Crystal & Space group & Theory & E_onset (direct absorption, α = 1/μm) [eV] & Calculated energy difference ΔE (absorption onset minus band gap) [eV] & E_onset (direct absorption, α = 10/μm) [eV] & Direct absorption coefficient at 589 nm [per μm] & Ideal PCE at 0.5 μm absorber thickness (direct transitions only) [%] \\
\hline
CaIO6Y & P-31c & r2SCAN shifted to the HSE06 gap & 5.00 & 0.33 & 5.55 & 0.00 & 0.0 \\
BaLa2MgO5 & Immm & r2SCAN shifted to the HSE06 gap & 4.53 & 0.50 & 5.17 & 0.00 & 0.0 \\
B3Eu2Na3O9 & Amm2 & r2SCAN shifted to the HSE06 gap & 3.14 & 0.09 & 3.46 & 0.00 & 3.0 \\
Cl4Cs2CuLi & Fddd & r2SCAN+rVV10 shifted to the HSE06 gap & 4.74 & 0.29 & 5.76 & 0.00 & 0.0 \\
CoK4P2S8 & P-1 & r2SCAN+rVV10 shifted to the HSE06 gap & 3.09 & 0.06 & 4.62 & 0.00 & 1.3 \\
Ba4OCl6 (barium oxychloride) & P6_3mc & r2SCAN+rVV10 shifted to the HSE06 gap & 6.19 & 0.23 & 6.59 & 0.00 & 0.0 \\
Cl3CuGaI & P1 & r2SCAN+rVV10 shifted to the HSE06 gap & 3.77 & 0.13 & 4.18 & 0.00 & 0.4 \\
beta-Cl2Cu5O8Se2 & - & r2SCAN shifted to the HSE06 gap & 3.31 & 0.02 & 3.35 & 0.00 & 2.2 \\